{"compound": "one adsorbed hafnium atom at a step with a triangular microfacet (B type) on the (111) surface of silver", "method": "transition-state theory on RPBE with r²SCAN+rVV10's prefactor", "remark": "the same calculation in r2SCAN+rVV10 missed its lab check on barriers; the adatom is metastable, as it's lower once it enters or rearranges the surface", "jump rate per path over the step edge to the lower terrace at 25 °C [s⁻¹]": 0.51, "jump rate per path over the step edge to the lower terrace at 100 °C [s⁻¹]": 160, "jump rate per path over the step edge to the lower terrace at 250 °C [s⁻¹]": 110000, "jump rate per path over the step edge to the lower terrace at 400 °C [s⁻¹]": 4e+06}